compound; system; method; remark; result
sapphire (aluminum oxide); substitutional Tc on the Al site (Tc_{Al}), charge -1, spin 1/2, about C3 symmetry, nucleus: Al with 6 O at 1.84 to 2.02 Å, 2.76 Å from the atom with the most spin, mean of 3 alike; HSE06; -; "²⁷Al quadrupolar coupling constant -1.46 MHz; electric field gradient asymmetry parameter 0.61; Voronoi spin population of the atom 0.002 electrons; p contribution to the site's PAW-sphere spin magnetisation -0.001 electrons; d-orbital spin population in the atom's PAW sphere 0.001 electrons"
aluminum nitride (AlN); vacancy-Y pair (V_{Al}–Y_{Al}), charge -1, spin 1, about Cs symmetry, nucleus: Al with 4 N at 1.87 to 1.89 Å, 1.88 Å from the atom with the most spin, mean of 2 alike; DD-PBE0 on HSE06 geometries; the sign means little, as η is near 1; ²⁷Al quadrupolar coupling constant 3.22 MHz